DFT results

Rh<sub>3</sub>Zn<sub>2</sub>Ga in P-3m1 by r²SCAN => average Bader charge of Rh -0.54 e, average Bader charge of Zn 0.49 e, average Bader charge of Ga 0.64 e
La2NTe in Cccm by r2SCAN+rVV10 => average Bader charge of La 1.55 e, average Bader charge of N -1.67 e, average Bader charge of Te -1.31 e
Ta<sub>11</sub>Nb<sub>5</sub> in Pm by r²SCAN => average Bader charge of Ta -0.06 e, average Bader charge of Nb 0.13 e
C<sub>9</sub>H<sub>13</sub>AgBr<sub>2</sub>N<sub>4</sub>S in P-1 by r2SCAN+rVV10 => average Bader charge of Ag 0.44 e, average Bader charge of C 0.52 e, average Bader charge of N -1.33 e, average Bader charge of H 0.12 e, average Bader charge of S -0.06 e, average Bader charge of Br -0.65 e
Sr<sub>2</sub>Pt<sub>3</sub>AuBi<sub>4</sub> in P-4m2 by r2SCAN+rVV10 => average Bader charge of Sr 1.46 e, average Bader charge of Pt -1.09 e, average Bader charge of Au -0.71 e, average Bader charge of Bi 0.27 e
Tl2CdBr4 in Pbam by r2SCAN+rVV10 => average Bader charge of Tl 0.68 e, average Bader charge of Cd 1.09 e, average Bader charge of Br -0.61 e
SrMg2Zn2 in C2/m by r²SCAN => average Bader charge of Sr 1.33 e, average Bader charge of Mg 0.95 e, average Bader charge of Zn -1.61 e
Sr<sub>3</sub>Si<sub>2</sub>B<sub>6</sub>O<sub>16</sub> in P-1 by r²SCAN => average Bader charge of Sr 1.69 e, average Bader charge of Si 3.33 e, average Bader charge of B 2.44 e, average Bader charge of O -1.65 e
Ag<sub>2</sub>Ga<sub>5</sub>Al<sub>4</sub> in C2/m by r²SCAN => average Bader charge of Ag -0.75 e, average Bader charge of Ga -0.29 e, average Bader charge of Al 0.74 e
Ba4SbI3 in P2/c by r2SCAN+rVV10 => average Bader charge of Ba 1.24 e, average Bader charge of Sb -1.96 e, average Bader charge of I -0.99 e
K<sub>3</sub>Ba<sub>2</sub>PaO<sub>6</sub> in C2/m by r²SCAN => average Bader charge of K 0.82 e, average Bader charge of Ba 1.51 e, average Bader charge of Pa 2.83 e, average Bader charge of O -1.38 e
BaB2S3O13 in Pnma by r²SCAN => average Bader charge of Ba 1.75 e, average Bader charge of B 2.46 e, average Bader charge of S 4.09 e, average Bader charge of O -1.46 e
Nb<sub>2</sub>Cr<sub>2</sub>C<sub>3</sub> in C2/m by r²SCAN => average Bader charge of Nb 1.58 e, average Bader charge of Cr 1.02 e, average Bader charge of C -1.73 e
Ta<sub>4</sub>NbMo in C2/m by r²SCAN => average Bader charge of Ta 0.13 e, average Bader charge of Nb 0.12 e, average Bader charge of Mo -0.65 e
Ag2GeSbS4 in Pmn21 by r²SCAN => average Bader charge of Ag 0.45 e, average Bader charge of Ge 1.36 e, average Bader charge of Sb 0.92 e, average Bader charge of S -0.80 e
CsBa<sub>2</sub>NpI<sub>8</sub> in P2/m by r2SCAN+U => average Bader charge of Cs 0.84 e, average Bader charge of Ba 1.54 e, average Bader charge of Np 1.88 e, average Bader charge of I -0.73 e
V<sub>6</sub>GaSn in Pm-3 by r²SCAN => average Bader charge of V 0.41 e, average Bader charge of Ga -1.14 e, average Bader charge of Sn -1.31 e
MnGa<sub>2</sub>Br<sub>2</sub>Cl<sub>6</sub> in C2/m by r2SCAN+U+rVV10 => average Bader charge of Mn 1.46 e, average Bader charge of Ga 1.57 e, average Bader charge of Br -0.47 e, average Bader charge of Cl -0.61 e
Rb2BaHgCl6 in P21/c by r2SCAN+rVV10 => average Bader charge of Rb 0.87 e, average Bader charge of Ba 1.59 e, average Bader charge of Hg 0.98 e, average Bader charge of Cl -0.72 e
Y<sub>2</sub>MgIr in P4/mmm by r²SCAN => average Bader charge of Y 1.47 e, average Bader charge of Mg -0.45 e, average Bader charge of Ir -2.49 e
Cs2Rb3NpS6 in C2/m by r2SCAN+rVV10 => average Bader charge of Cs 0.78 e, average Bader charge of Rb 0.81 e, average Bader charge of Np 2.02 e, average Bader charge of S -1.01 e
CsYGe2Cl8 in P-1 by r2SCAN+rVV10 => average Bader charge of Cs 0.89 e, average Bader charge of Y 2.18 e, average Bader charge of Ge 1.16 e, average Bader charge of Cl -0.67 e
Rb5InBr6 in C2/m by r2SCAN+rVV10 => average Bader charge of Rb 0.84 e, average Bader charge of In 0.72 e, average Bader charge of Br -0.82 e
NaTlAu<sub>2</sub>Te<sub>2</sub> in P-3m1 by r2SCAN+rVV10 => average Bader charge of Na 0.86 e, average Bader charge of Tl 0.51 e, average Bader charge of Au -0.41 e, average Bader charge of Te -0.27 e
Ca<sub>2</sub>Bi<sub>2</sub>Se<sub>5</sub> in P-3m1 by r2SCAN+rVV10 => average Bader charge of Ca 1.49 e, average Bader charge of Bi 1.14 e, average Bader charge of Se -1.05 e
SrAuSi3 in I4mm by r²SCAN => average Bader charge of Sr 1.41 e, average Bader charge of Au -1.35 e, average Bader charge of Si -0.02 e
BaAu<sub>6</sub>Ga<sub>2</sub>Ge<sub>2</sub> in P-1 by r²SCAN => average Bader charge of Ba 1.47 e, average Bader charge of Au -0.60 e, average Bader charge of Ga 0.61 e, average Bader charge of Ge 0.45 e
Rb<sub>6</sub>Au<sub>2</sub>OF in R-3m by r2SCAN+rVV10 => average Bader charge of Rb 0.75 e, average Bader charge of Au -1.06 e, average Bader charge of O -1.47 e, average Bader charge of F -0.89 e
Ga<sub>2</sub>TeSe<sub>2</sub> in Cc by r2SCAN+rVV10 => average Bader charge of Ga 0.94 e, average Bader charge of Te -0.44 e, average Bader charge of Se -0.72 e
Mg3Co2Al7 in C2/c by r²SCAN => average Bader charge of Mg 1.55 e, average Bader charge of Co -4.15 e, average Bader charge of Al 0.52 e
BaAuZn<sub>2</sub>P in I4mm by r²SCAN => average Bader charge of Ba 1.31 e, average Bader charge of Au -0.97 e, average Bader charge of Zn 0.39 e, average Bader charge of P -1.13 e
La<sub>3</sub>MgN<sub>3</sub> in P4/mmm by r²SCAN => average Bader charge of La 1.67 e, average Bader charge of Mg 0.71 e, average Bader charge of N -1.90 e